DFT results

r²SCAN+rVV10 on rev-vdW-DF2 geometries run on pristine RuAl(110), ordered monolayer of the phosphonic acid C4H11O3P (R-PO(OH)2 → RPO3* + H2, R = butyl) (remark: this kind of calculation missed its lab check; r2SCAN+rVV10's magnetism here may be an artefact; at one density or more, the molecules pull a cation off the surface, and may etch it) finished: surface coverage giving the lowest energy per molecule, out of 3.19 and 3.99 = 3.19 molecules/nm²
BEEF-vdW on rev-vdW-DF2 geometries run on pristine ZrN(100), ordered monolayer of the carboxylic acid C11H5F17O2 (R-COOH → RCOO* + ½ H2, R = 1H,1H,2H,2H-perfluorodecyl) (remark: this kind of calculation missed its lab check) finished: packing density with the lowest energy per molecule among 2.73, 3.18 and 3.82 = 3.18 molecules/nm²
rev-vdW-DF2 run on clean rutile TiO2(110), ordered monolayer of the carboxylic acid C12H24O2 (R-COOH → RCOO* + H*, R = undecyl, H* on a surface anion) (remark: this kind of calculation missed its lab check; sensitive to the slab's thickness; at one density or more, not every molecule is bonded to the surface; at one density or more, protons moved, so the layer isn't quite the equation's product) finished: packing density with the lowest energy per molecule among 2.61, 3.49 and 5.23 = 2.61 molecules/nm²
r²SCAN+rVV10 on rev-vdW-DF2 geometries run on clean Cu(110), ordered monolayer of the phosphonic acid C10H6F17O3P (R-PO(OH)2 → RPO3H* + ½ H2, R = 1H,1H,2H,2H-perfluorodecyl) (remark: this kind of calculation missed its lab check) finished: packing density with the lowest energy per molecule among 2.79, 3.19 and 3.72 = 3.72 molecules/nm²
BEEF-vdW on rev-vdW-DF2 geometries run on pristine GaN(10-10), ordered monolayer of the phosphonic acid C12H24F3O3P (R-PO(OH)2 → RPO3H* + H*, R = 12,12,12-trifluorododecyl, H* on a surface anion) (remark: this kind of calculation missed its lab check; at one density or more, protons moved, so the layer isn't quite the equation's product) finished: packing density with the lowest energy per molecule among 2.43, 3.04 and 4.06 = 3.04 molecules/nm²
rev-vdW-DF2 run on bare RuO2(110), ordered monolayer of the phosphonic acid C18H39O3P (R-PO(OH)2 → RPO3H* + H*, R = octadecyl, H* on a surface anion) (remark: this kind of calculation missed its lab check; r2SCAN+rVV10's magnetism here may be an artefact; at one density or more, not every molecule is bonded to the surface; at one density or more, protons moved, so the layer isn't quite the equation's product; at one density or more, without spin, though the layer may be magnetic; at one density or more, a proton has passed between the heads, so the equation gives their average form) finished: packing density with the lowest energy per molecule among 2.55, 3.4 and 5.1 = 2.55 molecules/nm²
r²SCAN+rVV10 on rev-vdW-DF2 geometries run on fully OH-capped 4H-SiC(0001) surface, one OH per topmost Si, ordered monolayer of the silanetriol C11H27NO3Si (O-H* + R-Si(OH)3 → O-Si(OH)2R* + H2O, R = 11-aminoundecyl) (remark: this kind of calculation missed its lab check; on the hexagonally stacked one of this polytype's two terraces; the silanes aren't cross-linked) finished: packing density with the lowest energy per molecule among 3.49, 4.07 and 4.88 = 4.07 molecules/nm²
rev-vdW-DF2 run on pristine AlN(10-10), ordered monolayer of the thiol C4H10S (R-SH → RS* + H*, R = butyl, H* on a surface anion) (remark: this kind of calculation missed its lab check) finished: packing density with the lowest energy per molecule among 2.59, 3.24 and 4.32 = 3.24 molecules/nm²
r²SCAN+rVV10 on rev-vdW-DF2 geometries run on bare Al(111), ordered monolayer of the carboxylic acid C3H6O2 (R-COOH → RCOO* + ½ H2, R = ethyl) (remark: this kind of calculation missed its lab check) finished: packing density with the lowest energy per molecule among 3.63, 4.15 and 4.84 = 4.84 molecules/nm²
rev-vdW-DF2 run on bare (001)-oriented monoclinic HfO2 surface, ordered monolayer of the carboxylic acid C12H22O2 (R-COOH → RCOO* + H*, R = undec-10-enyl, H* on a surface anion) (remark: this kind of calculation missed its lab check; at one density or more, includes a rearrangement of the surface) finished: surface coverage giving the lowest energy per molecule, out of 2.53 and 3.79 = 2.53 molecules/nm²
optB88-vdW on rev-vdW-DF2 geometries run on unpassivated θ-TaN(0001), Ta-terminated, ordered monolayer of the thiol C4H10S (R-SH → RS* + ½ H2, R = butyl) (remark: this kind of calculation missed its lab check) finished: packing density with the lowest energy per molecule among 3.84, 4.48 and 5.38 = 4.48 molecules/nm²
rev-vdW-DF2 run on clean Pt(111), ordered monolayer of the thiol C7H8S (R-SH → RS* + ½ H2, R = benzyl) (remark: this kind of calculation missed its lab check) finished: packing density with the lowest energy per molecule among 3.75, 4.28 and 5 = 3.75 molecules/nm²
BEEF-vdW on rev-vdW-DF2 geometries run on clean Ti(0001), ordered monolayer of the amine C8H19N (R-NH2 → RNH2*, R = octyl) (remark: this kind of calculation missed its lab check; r2SCAN+rVV10's magnetism here may be an artefact; at one density or more, without spin, though the layer may be magnetic) finished: packing density with the lowest energy per molecule among 3.85, 4.49 and 5.39 = 4.49 molecules/nm²
rev-vdW-DF2 run on bare monoclinic WO3(001), ordered monolayer of the phosphonic acid C11H26NO3P (R-PO(OH)2 → RPO3H* + H*, R = 11-aminoundecyl, H* on a surface anion) (remark: this kind of calculation missed its lab check; at one density or more, protons moved, so the layer isn't quite the equation's product) finished: surface coverage giving the lowest energy per molecule, out of 1.84 and 3.69 = 1.84 molecules/nm²
BEEF-vdW on rev-vdW-DF2 geometries run on clean Mo(110), ordered monolayer of the phosphonic acid C7H9O3P (R-PO(OH)2 → RPO3H* + ½ H2, R = benzyl) (remark: this kind of calculation missed its lab check) finished: packing density with the lowest energy per molecule among 3.58, 4.09 and 4.77 = 4.09 molecules/nm²
rev-vdW-DF2 run on bare CoSi2(111), ending in a Si-Co-Si trilayer, ordered monolayer of the phosphonic acid C12H27O3P (R-PO(OH)2 → RPO3H* + ½ H2, R = dodecyl) (remark: this kind of calculation missed its lab check; at one density or more, a proton has passed between the heads, so the equation gives their average form; at one density or more, includes a rearrangement of the surface) finished: surface coverage giving the lowest energy per molecule, out of 3.28 and 4.1 = 4.10 molecules/nm²
optB88-vdW on rev-vdW-DF2 geometries run on bare Pd(111), ordered monolayer of the amine C10H6F17N (R-NH2 → RNH2*, R = 1H,1H,2H,2H-perfluorodecyl) (remark: this kind of calculation missed its lab check; r2SCAN+rVV10's magnetism here may be an artefact) finished: packing density with the lowest energy per molecule among 2.54, 3.05 and 3.81 = 2.54 molecules/nm²
BEEF-vdW on rev-vdW-DF2 geometries run on bare β-Ga2O3(010), ordered monolayer of the thiol C6H6S (R-SH → RS* + H*, R = phenyl, H* on a surface anion) (remark: this kind of calculation missed its lab check) finished: packing density with the lowest energy per molecule among 1.46, 2.91 and 4.37 = 1.46 molecules/nm²
rev-vdW-DF2 run on bare Ta(110), ordered monolayer of the phosphonic acid C8H19O3P (R-PO(OH)2 → RPO3H* + ½ H2, R = octyl) (remark: this kind of calculation missed its lab check) finished: packing density with the lowest energy per molecule among 3.72, 4.35 and 5.21 = 3.72 molecules/nm²
BEEF-vdW on rev-vdW-DF2 geometries run on clean rutile GeO2(110), ordered monolayer of the amine C12H27N (R-NH2 → RNH2*, R = dodecyl) (remark: this kind of calculation missed its lab check; sensitive to the slab's thickness; at one density or more, not every molecule is bonded to the surface) finished: packing density with the lowest energy per molecule among 2.8, 3.74 and 4.2 = 2.80 molecules/nm²
rev-vdW-DF2 run on clean W(110), ordered monolayer of the sulfonic acid C18H38O3S (R-SO3H → RSO3* + ½ H2, R = octadecyl) (remark: this kind of calculation missed its lab check) finished: packing density with the lowest energy per molecule among 3.54, 4.04 and 4.72 = 4.72 molecules/nm²